First-principles data

Q: What does r2SCAN ΔSCF on HSE06 geometries give for a Si atom (bonded to 1 F at 1.60 Å and 3 Si at 2.34 to 2.36 Å; bonded to the added F; 0.8 Å into the Si from the interface) at a Si dangling bond (backed by three Si, a centre of the Pb family) with added F (charge 0; 0.1 Å into the Si from the interface) in a stack of SiO2 on Si(110) (remark: atoms' shifts narrowly missed their lab check; one small model of the interface; the frozen core made Si's shifts 12% too large in test molecules)?
A: The Si 2p core-level shift relative to the same atom in the defect-free structure is 1.02 eV.

Q: What does r2SCAN ΔSCF on HSE06 geometries give for a Si atom (bonded to 2 O at 1.57 to 1.60 Å, 1 H at 1.64 Å and 1 N at 1.66 Å; 3.0 Å from the defect's centre; 1.4 Å into the amorphous SiO2 from the interface at the Si face (0001) of 4H-SiC) at an O vacancy (charge +1; spin moment 1 μB; 2.0 Å into the amorphous SiO2 from the interface at the Si face (0001) of 4H-SiC) in a stack of nitrided SiO2/4H-SiC (polar faces) (remark: atoms' shifts narrowly missed their lab check; one small model of the interface; the mean of any spin-split line; atoms move off their sites; the carrier is trapped on other atoms nearby; the frozen core made Si's shifts 12% too large in test molecules)?
A: The Si 2p core-level shift relative to the same atom in the defect-free structure is 0.55 eV.